Y₂Te₂Se, 2D sheet, two monolayers stacked with a 180° twist, tellurium above tellurium by PET-OMAD-S+D3(BJ) (machine-learned potential) => bilayer binding energy 0.436 J/m^2
CdF₂, 2D sheet, bilayer, parallel stacking, F above subsurface F by LDA => bilayer binding energy 0.300 J/m^2
Tl₂O, 2D sheet, 2L, parallel orientation, Tl eclipsing Tl by PBE+D3(BJ) => bilayer binding energy 0.258 J/m^2
Sb₂SSeTe, 2D sheet, parallel-stacked bilayer, Te on top of Se by PBE+D3(BJ) => bilayer binding energy 0.407 J/m^2
InGaSSe, 2D sheet, parallel-stacked bilayer, Se on top of In by r²SCAN+D3(BJ) => bilayer binding energy 0.254 J/m^2
ZrAsBr, 2D sheet, parallel-stacked bilayer, As on top of Br by PBE+D3(BJ) => bilayer binding energy 0.260 J/m^2
WS2, sheet, two layers, turned 180°, S over S by PBE+D3(BJ) => bilayer binding energy 0.364 J/m^2
InGaSe₂, 2D sheet, two monolayers stacked with a 180° twist, selenium above selenium by PBE+D3(BJ) => bilayer binding energy 0.194 J/m^2
MgCl₂, 2D sheet, two monolayers stacked with a 180° twist, chlorine above chlorine by PBE+D3(BJ) => bilayer binding energy 0.133 J/m^2
Bi₂SeTe₂, 2D sheet, bilayer, 180° twist, Te on top of Se by PET-OMAD-S+D3(BJ) (machine-learned potential) => bilayer binding energy 0.644 J/m^2
MoSTe, sheet, two layers, parallel, Te over S by LDA => bilayer binding energy 0.176 J/m^2
C, sheet, two layers, parallel, C over a hollow by LDA => bilayer binding energy 0.194 J/m^2
BiSbSe₂Te, 2D sheet, parallel-stacked bilayer, Se on top of Te by rVV10 => bilayer binding energy 0.422 J/m^2
PtSSe, 2D sheet, parallel-stacked bilayer, S on top of Pt by PBE+D3(BJ) => bilayer binding energy 0.436 J/m^2
In2S3, sheet, two layers, parallel, S over S by PET-OMAD-S+D3(BJ) (machine-learned potential) => bilayer binding energy 0.323 J/m^2
VS2, sheet, two layers, parallel, S over V by LDA (remark: doubtful) => bilayer binding energy 0.338 J/m^2
InTe, 2D sheet, 2L, parallel orientation, Te eclipsing Te by LDA => bilayer binding energy 0.101 J/m^2
GaS, 2D sheet, 2L, parallel orientation, S eclipsing S by PBE+D3(BJ) => bilayer binding energy 0.195 J/m^2
InGaS₂, 2D sheet, two monolayers stacked with a 180° twist, sulfur above sulfur by PBE+D3 => bilayer binding energy 0.179 J/m^2
GaSe, 2D sheet, parallel-stacked bilayer, Se on top of Ga by LDA => bilayer binding energy 0.145 J/m^2
Bi₂Te₃, 2D sheet, two monolayers stacked with a 180° twist, tellurium above deeper-lying tellurium by MACE-MPA-0+D3(BJ) (machine-learned potential) => bilayer binding energy 0.464 J/m^2
Bi₂Se₃, 2D sheet, 2L, parallel orientation, Se eclipsing Se by PBE+D4 => bilayer binding energy 0.202 J/m^2
BP, 2D sheet, two monolayers stacked with a 180° twist, boron above boron by GFN1-xTB (tight binding) => bilayer binding energy 0.512 J/m^2
GaTe, 2D sheet, bilayer, 180° twist, Te on top of Ga by PBE+D3 => bilayer binding energy 0.256 J/m^2